| Crystal | Space group | Case | Method | Remark | Result |
|---|---|---|---|---|---|
| Dy3AgGeS7 | P6_3 | antimony atom occupying a germanium lattice site | r2SCAN with HSE06 band edges | - | unpaired electrons (charge +1) 0.00; unpaired electrons (charge 0) 1; unpaired electrons (charge -1) 0.00 |
| triclinic Ag2Mo2O7 | - | carbon atom occupying an oxygen lattice site, 2i site at (0.14, 0.75, 0.84) | r2SCAN with HSE06 band edges | - | unpaired electrons (charge +4) 0.00; unpaired electrons (charge +3) 1; unpaired electrons (charge +1) 1; unpaired electrons (charge 0) 0.00; unpaired electrons (charge -1) 1; unpaired electrons (charge -2) 0.00 |
| Zn3InGaO6 | R3m | missing indium atom | HSE06 hybrid DFT | further charges may be stable | transition level above valence band (-2/-3) 1.87 eV; transition level below conduction band (-2/-3) 0.93 eV |
| Sr6SeS5 | C2/m | missing selenium atom, under the most favorable growth conditions for the defect | r2SCAN+rVV10 with HSE06 band edges | further charges may be stable | formation energy with Fermi level in mid gap -0.71 eV |
| HgCd7Te8 | F-43m | tellurium on the cadmium site, 24g site at (0.0, 0.25, 0.25) | HSE06 hybrid DFT | further charges may be stable | emission width at 300 K (electron capture at charge +1) 0.34 eV |
| PN2H (001) surface | P2_12_12_1 | outermost layer N, subsurface H, from the bulk band edges | r2SCAN meta-GGA | - | electron affinity 2.25 eV |
| SrMgSbF | P4/nmm | missing magnesium atom, under the most favorable growth conditions for the defect | r2SCAN with HSE06 band edges | further charges may be stable | formation energy with Fermi level in mid gap 0.78 eV |
| Zn3TeSe2 | Cc | iron atom occupying a zinc lattice site, on the 4a site, fractional coordinates 0.03, 0.41, 0.02 | HSE06 hybrid DFT | - | transition level above valence band (+1/0) 0.11 eV; transition level below conduction band (+1/0) 2.16 eV |
| Ba2V3O9 (10-1) surface | P2_1 | outermost layer O (out of BaO), subsurface Ba (out of BaO) and O, from the bulk band edges | r2SCAN meta-GGA | - | ionization potential 4.78 eV |
| Tl2TiO3 (101) surface | Pnma | outermost layer Tl, subsurface Tl and O | r2SCAN meta-GGA | - | tensile surface stress averaged over directions 0.0 N/m |
| C16 Zr2Ni (110) surface | - | outermost layer 2 Zr, subsurface Zr | r2SCAN meta-GGA | - | work function 3.41 eV |
| PrErH2Cl4 | P-6m2 | S on Cl's site, site 2h at 1/3 2/3 0.37, in equilibrium with the phases into which the crystal would decompose | r2SCAN+rVV10 with HSE06 band edges | - | formation energy with Fermi level in mid gap 1.88 eV |
| KNb3O8 | Cmcm | (100) surface, ending in KNb3O8 over KNb3O8, from the bulk band edges | HSE06 hybrid DFT | - | electron affinity 3.45 eV |
| SrAl4 (001) surface | I4/mmm | outermost layer half a plane of Sr, subsurface Al | r2SCAN meta-GGA | - | outer atoms move out from slab middle (Sr) -0.09 Å |
| Pt2CuZn (101) surface | I4/mmm | outermost layer Zn, subsurface Pt and, on the other side, outermost layer Pt, subsurface Cu | r2SCAN meta-GGA | - | mean surface energy 2.04 J/m²; mean tensile surface stress averaged over directions 1.8 N/m |
| MgCu2-type BaPd2 (111) surface | - | outermost layer half a plane of Pd, subsurface Ba | r2SCAN meta-GGA | - | work function 2.17 eV |
| C14H14N12O6Zn | P-1 | fluorine atom occupying an oxygen lattice site, 2i site, fractional coordinates 0.31, 0.17, 0.0, in equilibrium with the competing phases the host would decompose into | r2SCAN+rVV10 with HSE06 band edges | further charges may be stable | formation energy with Fermi level at valence band top (charge +1) -1.25 eV |
| NbCoB2 | Pnma | (101) surface, ending in 2 Co over 2 B | r2SCAN meta-GGA | - | work function 4.31 eV |
| Ba3Ti2S7 (101) surface | I4/mmm | outermost layer half a plane of S, subsurface TiS, S and Ba | r2SCAN meta-GGA | - | surface energy 0.47 J/m² |
| alpha-Al2O3 | - | defect pair of a missing oxygen atom and the hydrogen interstitial | r2SCAN meta-GGA | - | binding energy (positive if they attract) (v_O(+2) + H_i(+1) → v_O–H_i(+3)) -0.15 eV; binding energy (positive if they attract) (v_O(0) + H_i(-1) → v_O–H_i(-1)) 0.48 eV; binding energy (positive if they attract) (v_O(-2) + H_i(-1) → v_O–H_i(-3)) 0.64 eV |
| monoclinic ZrO2 | - | defect pair of a nitrogen atom occupying an oxygen lattice site and a titanium atom occupying a zirconium lattice site | HSE06 hybrid DFT | N_O–Ti_Zr(+5) may not be converged | metastable transition level above valence band (+6/+5) 0.16 eV; metastable transition level below conduction band (+6/+5) 5.05 eV |
| Ba2PdO3 (110) surface | Immm | outermost layer half a plane of O, subsurface Ba2PdO2 | r2SCAN meta-GGA | - | tensile surface stress averaged over directions 0.6 N/m |
| vlodavetsite (Ca2Al(SO4)2ClF2·4H2O) | - | (100) slab, outermost layer 2 H (out of O2H2), subsurface O, 2 O (out of O2H2) and 2 H | r2SCAN meta-GGA | - | outer atoms move out from slab middle (H) -0.77 Å |
| ThPS (100) surface | P4/nmm | outermost layer ThPS, subsurface ThPS | r2SCAN meta-GGA | - | outer atoms move out from slab middle (Th) -0.19 Å; outer atoms move out from slab middle (P) 0.23 Å; outer atoms move out from slab middle (S) -0.04 Å |
| CaF2-type NiSi2 | - | single magnesium impurity atom | r2SCAN meta-GGA | it replaces Si | heat of solution at saturation -0.30 eV; change of volume 2.4 Å³ per solute atom |
| HoBi2O4Cl | P4/mmm | (001) surface, ending in half a plane of Cl over Bi, from the bulk band edges | r2SCAN meta-GGA | 4f levels left out | electron affinity 5.05 eV |
| Ni2O(PO4) | I4_1/amd | - | r2SCAN meta-GGA | - | energy of formation -1.71 eV per atom |
| LaRh2Si2N (103) surface | I4/mmm | outermost layer N, subsurface Rh and, on the other side, outermost layer Rh, subsurface Si | r2SCAN meta-GGA | - | mean surface energy 1.58 J/m²; mean tensile surface stress averaged over directions 0.3 N/m |
| rhombohedral SmOF | - | nitrogen atom occupying an oxygen lattice site, under the most favorable growth conditions for the defect | r2SCAN with HSE06 band edges | further charges may be stable | formation energy with Fermi level at valence band top (charge +3) -3.04 eV; formation energy with Fermi level at valence band top (charge +2) -1.72 eV; formation energy with Fermi level at valence band top (charge +1) 0.56 eV; formation energy with Fermi level at valence band top (charge 0) 2.09 eV; formation energy with Fermi level at valence band top (charge -1) 4.41 eV |
| YWN3 | C2/c | missing tungsten atom, under the most favorable growth conditions for the defect | r2SCAN with HSE06 band edges | further charges may be stable | formation energy with Fermi level in mid gap 5.75 eV |
| TmPtSi (001) surface | Pnma | outermost layer PtSi, subsurface Tm | r2SCAN meta-GGA | - | tensile surface stress averaged over directions 2.0 N/m |
| SrLaGa3O7 | Cmm2 | missing gallium atom, Wyckoff position 4e at (0, 0.36, 0.54) | r2SCAN with HSE06 band edges | - | transition level above valence band (+3/+2) 0.36 eV; transition level below conduction band (+3/+2) 4.69 eV; transition level above valence band (+2/+1) 0.98 eV; transition level below conduction band (+2/+1) 4.06 eV; transition level above valence band (+1/0) 1.92 eV; transition level below conduction band (+1/0) 3.12 eV |